Computed values

- dimerized Ge(100)-(2×1) slab with one Ge–SH and one Ge–H bond per dimer (all Ge–SH on the same side of the row), band of the S-H stretch of weakly hydrogen-bonded SH bonded to Ge (one mode per cell) at the reacting site before the step S-H* + SiMe3(NMe2) → S-SiMe3* + HNMe2, 1.3 nm² cell: r2SCAN+rVV10 (remark: not checked against measurements) absolute IR intensity A per cell (E-field perpendicular to the surface) 0.1 km/mol
- Cu(hfac)(cod) adsorbed on Al/Cu-terminated θ-CuAl2(101), cod: 1,5-cyclooctadiene, hfac: hexafluoroacetylacetonate: optB88-vdW//rev-vdW-DF2 (remark: the same calculation in rev-vdW-DF2 missed its lab check) adsorption energy E_ads (negative = bound) -2.68 eV, formation energy w.r.t. Cu(s) + CH4(g) + H2O(g) + HF(g) + H2(g) 14.87 eV
- H2 on the (10-15) face of ruthenium precovered by N,N′-dimethylacetamidinate at 2.4 per nm², 1.69 nm² cell, Me-amd: N,N'-dimethylacetamidinate: r2SCAN+rVV10//rev-vdW-DF2 (remark: the same calculation in rev-vdW-DF2 missed its lab check on clean surfaces; an adsorbed state may be short-lived; it may split as it lands; the clean surface's cell may differ in width) shift in adsorption energy vs. the clean surface (positive if weaker) 0.17 eV
- splitting of surface-bound AlI3 into surface-bound AlI2 and I on the Al/Rh-terminated (110) face of RhAl already carrying 11.9 adsorbed fluorine atoms per square nanometer, 1.01 nm² cell: RPBE//rev-vdW-DF2 (remark: the surface itself rearranges; the layer rearranges into a lower form than its reference; an adsorbed state may be short-lived; it may split as it lands; the layer has a lower arrangement that the search missed; the saddle has no imaginary mode on a rigid slab; counts from the reactant's rearranged layer; may include a further rebuilding of the surface) energy barrier for the surface reaction from the adsorbed initial state 0.09 eV
- O atom in an interstitial position near the boundary between orthorhombic HfO2(100) and amorphous SiO2, 0.5 Å into the amorphous SiO2 from interface 1, bonded to 1 Hf + 1 O at charge +1, bonded to 1 Hf + 1 Si at charge -2, Fermi level at the VBM of orthorhombic HfO2, against O2 molecules: hybrid DFT (HSE06) (remark: one site in one model; not checked against measurements) ΔHf (q = +1) -0.81 eV, ΔHf (q = 0) 1.27 eV, ΔHf (q = -1) 3.75 eV, ΔHf (q = -2) 5.29 eV
- (101) α-cristobalite SiO2 bearing 4.9 NH2 groups per nm², etch step (*O)SiF3 + HF(g) + H2O(g) → *OH + H2O(g) + SiF4(g) (HF breaking the last Si-O back bond, with H2O as the proton's relay; once the site has reacted with 2 HF), 1.63 nm² cell: r2SCAN+rVV10 (remark: the surface is metastable, as it has a lower form) new O-H bond length in the product 0.96 angstrom
- WN [Pm-3m], Pt migration by the interstitial mechanism: DFT (r2SCAN) QB(Pt, TS) from Bader charge analysis -0.91 e, magnetic moment of Pt at the transition state 0 Bohr magnetons, V_rel (saddle point) 20.0 Å3, minimum Pt-W distance at the transition state 2.37 angstrom, minimum Pt-N distance at the transition state 2.92 angstrom
- layered hexagonal (held flat) AlN with In on 8.33% of the cation sites and Y on 8.33% of the cation sites, stress-free, one quasi-random Al40In4Y4N48 cell: r2SCAN+rVV10 CN_eff(N) 4.2, average first-shell bond length of N 1.978 angstrom
- CCO* → CO* + C* on O-precovered Mo(321) (18.9 O/nm²), 1.11 nm² cell: rev-vdW-DF2 (remark: this method missed its lab check on clean surfaces' barriers; the surface itself rearranges; the layer rearranges into a lower form than its reference; an adsorbed state may be short-lived; the layer has a lower arrangement that the search missed; counts from the reactant's rearranged layer; may include a further rebuilding of the surface) energy barrier for the surface reaction from the adsorbed initial state 1.70 eV
- clean (110) surface of tantalum, C atom (in CO; bonded to O, and to 4 Ta of the surface) of reacted W(CO)6 (split into C5O5W (on Ta) and CO (on Ta)), coverage 0.81 per nm²: r2SCAN on r2SCAN+rVV10 geometries (remark: other products may be lower) initial-state Bader charge of C (no core hole) -0.42 e, atoms-in-molecules (AIM) charge on C with the core vacancy present and its charge counted -0.83 e, increase in the adsorbate's Bader electron population with the core hole (an overestimate of the charge transfer) 1.01
- aqueous cleavage of the Si-Si bond of Si(OH)3-SiH2CH3 (a cluster model of carbon-doped silicon) by F⁻, 3 further explicit waters, etchant at 1 mol/L, associative path: ωB97M-V/SMD//B3LYP-D4 (remark: this method missed its lab check) gas-phase electronic energy term in the Gibbs free energy barrier ΔG‡ at 25 °C -98.9 kJ mol⁻¹, continuum solvation contribution to the Gibbs energy of activation at 25 °C 100.5 kJ mol⁻¹, ZPE part of the Gibbs barrier (25 °C) 12.1 kJ mol⁻¹, thermal enthalpy correction to ΔG‡ (excluding ZPE) at 25 °C -4.7 kJ mol⁻¹, entropy term (-TΔS) of the free energy barrier at 25 °C 64.9 kJ mol⁻¹
- F on O's site in amorphous Ga-Zn oxide (Ga:Zn = 1:2), at an O site originally bonded to Ga at 1.89 Å, Zn at 1.96 Å, Zn at 2.01 Å, Zn at 2.02 Å: DFT (r2SCAN) (remark: a learned potential made the glass; not checked against measurements; one site in one model) Fermi level, counted upwards from the conduction band minimum, at which the ion takes two electrons and parts into a neutral O vacancy and a distant ion (charge +1) 0.61 eV
- HZO (HfZrO4) [Cmmm], Ca_{Hf} center, with the pure elements as reservoirs: hybrid DFT (HSE06) (remark: a hybrid suits this metal reservoir poorly; not checked against measurements) energy of defect formation with the Fermi level at the gap centre 3.52 eV, most stable charge state with the Fermi level at midgap -2 e, charge-state +1 formation energy (EF at the VB maximum) 6.84 eV, charge-state -2 formation energy (EF at the VB maximum) 8.87 eV
- amorphous gallium zinc oxide with an atomic Ga:Zn ratio of 5:1, Ga atom (bonded to 4 O; 2.93 Å from the defect) at interstitial H (charge -1; as a hydroxyl; nearest metals Ga at 2.4 Å, Ga at 2.5 Å, Ga at 2.9 Å, Ga at 3.0 Å and Ga at 3.2 Å): HSE06 on r2SCAN geometries (remark: such values missed their lab check; a learned potential made the glass; metals trap two of the electrons; includes a lasting rearrangement of the glass) gallium-71 quadrupolar coupling C_Q -23.6 MHz
- NiCl2 (10-14) with one NiCl2 unit added, reaction Ni* + 2 Cl* + H2(g) → NiHCl(g) + HCl(g) at the added Ni atom (originally bonded to 4 Cl), 1.44 nm² cell: r2SCAN+rVV10 (remark: this method missed its lab check on which materials etch) energy change of the overall reaction per etched atom 3.04 eV
- aqueous cleavage of the Si-C bond of Si(OH)2-CH2 in the ring Si(OH)2CH2(SiH2CH2) (a cluster model of SiC or SiCO) by HF2⁻, 3 further explicit waters, etchant at 1 mol/L, associative path: r2SCAN-D4/SMD//B3LYP-D4 (remark: this method missed its lab check) Gibbs free energy of the reactant complex relative to the separated reactants at 25 °C 8.8 kJ mol⁻¹, first transition-state free energy referenced to the reactants at infinite separation (silicon–fluorine bond formation, 25 °C) 50.5 kJ mol⁻¹, free energy ΔG of the reaction intermediate referenced to infinitely separated reactants (adduct, 25 °C) 47.5 kJ mol⁻¹, ΔG(TS2) vs. separated reactants (Si–C scission, 2 H transfers, 25 °C) 69.2 kJ mol⁻¹, relative Gibbs energy of the post-reaction complex (25 °C, separated reactants as zero) -167.3 kJ mol⁻¹
- regular Si-O bond near the interface of Si4O5N2 on Si(001), 1.4 Å into the amorphous Si4O5N2 from interface 1, total charge 0, reaction: among the atoms of Si-O + H2O, a step that breaks O-H and forms Si-O and O-H: r2SCAN+rVV10 (remark: one path at one site in one model; a more direct path may be much lower; not checked against measurements) forward energy barrier 1.93 eV, Ea,rev 1.03 eV
- SiO2/Si3N4, N atom (bonded to 3 Si at 1.71 to 1.78 Å; 3.2 Å from the defect's centre; 0.8 Å into the amorphous SiO2 from the interface) at an N vacancy with added Cl (charge 0; 1.9 Å into the amorphous SiO2 from the interface) in a stack: r2SCAN ΔSCF on HSE06 geometries (remark: atoms' shifts narrowly missed their lab check; one small model of the interface; atoms move off their sites) ΔBE (N 1s, same atom, with defect minus without) 1.09 eV
- Ti(cyclo[CCHCHCHCH])Cp adsorbed on Si/Ti-terminated C54-TiSi2(131) (axes a < b < c): rev-vdW-DF2 (remark: this method missed its lab check; an adsorbate's ring lies on the surface, and has nearly left its metal) formation energy relative to Ti(s), CH4(g) and H2(g) 7.67 eV
- bare Pd(111), surface Pd atom (bonded to 9 Pd, and to 2 Si of the adsorbate; 0.1 Å above the adsorbate-free surface's top heavy atom) beside reacted Si2H6 (split into 2 × SiH (on Pd) and 4 × H (on Pd)), coverage 0.95 per nm²: r2SCAN on r2SCAN+rVV10 geometries (remark: other products may be lower) initial-state Bader charge of Pd (no core hole) -0.57 e, atoms-in-molecules (AIM) charge on Pd with the core vacancy present and its charge counted -0.25 e
- clean h-La2O3(0001) surface, Cl atom (bonded to Hf, and to La of the surface; one of 2 alike) of intact adsorbed HfCl4, coverage 0.83 per nm²: PBEsol ΔSCF on r2SCAN+rVV10 geometries (remark: not checked against measurements; a little less sure, as it converged slowly) Cl 2p3/2 BE shift (reference: Cl attached to Hf in HfCl4 vapor) -2.69 eV
- near-interface Se vacancy with one extra H atom in the a-Al2O3/1L WSe2 stack, 1.6 Å into the monolayer WSe2 from interface 1: r2SCAN+rVV10 (remark: one site in one model; includes a wider rearrangement of the stack; the passivant doesn't stay bonded at the defect; the defect moves or rebonds away from this site; its depth differs with its charge; not checked against measurements) energy required to remove the H atom to a free neutral atom at fixed defect charge 0 2.66 eV, H binding energy vs. the free atom, positive when bound, EF at the 1L-WSe2 VBM 3.52 eV, Eb (>0 bound, free H atom reference) at midgap EF in ML WSe2 2.82 eV
- Nb in place of one Ru atom 4.2 Å below the Al/Ru-terminated RuAl(110) surface: RPBE on rescaled rev-vdW-DF2 geometries (remark: the same calculation in rev-vdW-DF2 missed its lab check on pure metals) substitutional formation energy E_form (Nb supplied by solid niobium, Ru removed to solid ruthenium) 0.50 eV
- gallium antimonide (GaSb) [F-43m], substitutional Ge on the Sb site at the Sb-core 90° Shockley partial, Burgers vector 1/6⟨112⟩, line along ⟨110⟩, glide plane (111), core structure: glide set, with the double-period reconstruction, one defect per 17.3 Å of line: DFT (r2SCAN) nearest-neighbor distance of Ge in bulk, q = -1 2.46 angstrom, Löwdin atomic charge on Ge in the bulk (q = -1) -0.10 e
- first intermediate in the aqueous cleavage of the Si-O bond of Si(OSiH3)2(OH)-OH (a cluster model of SiO2) by HO2⁻ (keeping its O-O bond), 3 further explicit waters, etchant at 1 mol/L, associative path; at this point: adduct: B3LYP-D4/C-PCM Si-O bond distance (bond to the leaving group) 1.701 angstrom
- amorphous In-Ga-Zn-O (In:Ga:Zn = 3:2:1), Zn atom (bonded to 3 O and 1 H; to 4 O without the defect; 1.82 Å from the defect) at an O vacancy holding two H (charge +2; as one H on metal and a hydroxyl; the missing O was bonded to 2 In, 1 Ga and 1 Zn; nearest metals Zn at 1.8 Å, Ga at 1.9 Å, In at 2.8 Å, In at 2.8 Å and In at 3.2 Å): HSE06 on r2SCAN geometries (remark: such values missed their lab check; a learned potential made the glass) ⁶⁷Zn quadrupolar coupling constant C_Q 22.8 MHz
- diffusion of hydrogen along the Σ3 (111)[1-10] symmetrical tilt grain boundary in face-centered cubic aluminum: DFT (PBEsol) (remark: the same calculation in r2SCAN missed its lab check) segregation energy from the Al lattice interior, most stable bulk site as reference (negative = stable segregation) -0.05 eV
- the aqueous cleavage of the Si-Si bond of SiF3-Si(SiH3)(GeH3)2 (a cluster model of SiGe) by F⁻, 3 further explicit waters, etchant at 1 mol/L, associative path: LC-ωPBE-D3(BJ)/SMD//B3LYP-D4 (remark: this method missed its lab check) G(first intermediate, adduct) − G(separated reactants) at 25 °C -19.9 kJ mol⁻¹, ΔG_TS2 relative to the free reactants (Si-O bond forming, T = 25 °C) 7.4 kJ mol⁻¹, Gibbs energy ΔG of the 2nd intermediate (addition complex) relative to the infinitely separated reactants at 25 °C -5.7 kJ mol⁻¹, Gibbs energy of the third transition state relative to the separated reactants (Si-Si breaks and H transfer, 25 °C) 48.3 kJ/mol, Gibbs free energy change ΔG from the free reactants to the 3rd intermediate (bond broken, central atom bearing a new group) at 25 °C 28.9 kJ mol⁻¹, relative Gibbs energy of the post-reaction complex (25 °C, separated reactants as zero) -102.3 kJ mol⁻¹
- tetragonal (P42/nmc) phase of ZrO2 doped with Er on 6.25% of cation sites, with 1.56% of the O sites vacant for charge compensation, clamped to the polar phase's (001) plane at -2% biaxial strain, in its own lowest orientation, one quasi-random Zr30Er2O63 cell: DFT (r2SCAN) (remark: the same calculation in r2SCAN+rVV10 missed its lab check) ΔE vs. polar Pca21 film -6.0 meV per formula unit
- cubic SrTiO3 [Pm-3m], Au on Sr's site: r2SCAN with HSE06 band edges (remark: this method missed its lab check) highest stable defect charge state 3 e, lowest value of q among the stable charge states -1 e
- clean AlN(10-10), ordered monolayer of the carboxylic acid C12H25NO2 (R-COOH → RCOO* + H*, R = 11-aminoundecyl, H* on a surface anion): BEEF-vdW on rev-vdW-DF2 geometries (remark: this kind of calculation missed its lab check) packing density with the lowest energy per molecule among 2.59, 3.24 and 4.32 3.24 molecules/nm²
- cubic indium oxide, Mn_{In} center, on the In site with 6 O neighbours at a mean 2.18 Å, net spin 3 μB at charge +1 and 4 μB at charge 0, in a metastable form at charge 0: DFT (r2SCAN) (remark: one charge would lose its carrier to a band; the host also self-traps holes; such barriers missed their lab check, and real ones can be far lower) height of the crossing point above the initial-state minimum in the configuration coordinate diagram, hole capture at q = 0 0.13 eV